amorphous SiCN:H dielectric whose H atomic fraction is 39% (represented by Si<sub>36</sub>N<sub>22</sub>C<sub>28</sub>H<sub>54</sub>), reaction Si-C + NH3 → Si-NH2 + H-C of one molecule with one Si-C bond, at one 1.89 Å bond picked for a low product, with the attacked Si bonded to 1 H, 1 N and 2 C, and the leaving C to 1 H and 3 Si at angles of 90°, 110° and 146° to the bond, at the transition state
functional: r²SCAN+rVV10
remark: the glass is a bond-switching model
distance from the attacked Si to the leaving C: 2.60 Å
distance from the attacked Si to the molecule's N: 1.92 Å
distance from the molecule's N to the transferred H: 1.03 Å
distance from the leaving C to the transferred H: 2.15 Å